Computed values

1. monoclinic ordered Sb₂Te₁.₅Se₁.₅ (space group Cm), (201̄)-oriented surface: r2SCAN+rVV10 surface energy per unit area 0.3 J/m^2
2. hexagonal BaPt₂Au₃ (space group P6/mmm), (213̄1)-oriented surface: DFT (r2SCAN) surface energy per unit area 1.1 J/m^2
3. tetragonal Pt₁₂Ge₅ (space group I4/m), (112)-oriented surface: DFT (r2SCAN) surface energy per unit area 1.3 J/m^2
4. LuAgS2 (space group Pnma), (011) surface: DFT (r2SCAN) (remark: perhaps lowered by a distortion) surface energy per unit area 0.6 J/m^2
5. tetragonal Sc₂P₃N₇ (space group P4̄2₁m), (102)-oriented surface: DFT (r2SCAN) surface energy per unit area 1.9 J/m^2
6. tetragonal Tb₂Ge₂O₇, (001)-oriented surface: DFT (r2SCAN) surface energy per unit area 1.2 J/m^2
7. Mg13Cd4Al12 (space group I-43m), (100) surface: DFT-PBEsol surface energy per unit area 0.8 J/m^2
8. Zr3TiWMnGe3 (space group Immm), (001) surface: DFT (r2SCAN) surface energy per unit area 1.6 J/m^2
9. tetragonal MgCuAs (space group P4/nmm), (113)-oriented surface: DFT (r2SCAN) surface energy per unit area 0.8 J/m^2
10. triclinic Gd₈AuGa₇O₂₄ (space group P1̄), (101̄)-oriented surface: DFT (r2SCAN) surface energy per unit area 1.1 J/m^2
11. rhombohedral Zr₄W₃Re₅ (space group R3̄m), (112̄3)-oriented surface: DFT (r2SCAN) surface energy per unit area 3.2 J/m^2
12. orthorhombic K₂Ag(HF₂)I₂ (space group C222₁), (110)-oriented surface: r2SCAN+rVV10 surface energy per unit area 0.2 J/m^2
13. In4Sb3Se (space group I-42m), (100) surface: r2SCAN+rVV10 surface energy per unit area 0.4 J/m^2
14. hexagonal SrAl₃ (space group P6₃/mmc), (101̄2)-oriented surface: DFT (r2SCAN) surface energy per unit area 0.8 J/m^2
15. monoclinic Ba₂PbCeO₆ (space group P2₁/c), (110)-oriented surface: DFT (r2SCAN) surface energy per unit area 0.9 J/m^2
16. triclinic Zn₃GeTe₅ (space group P1), (111)-oriented surface: r2SCAN+rVV10 (remark: may be polar) surface energy per unit area 0.5 J/m^2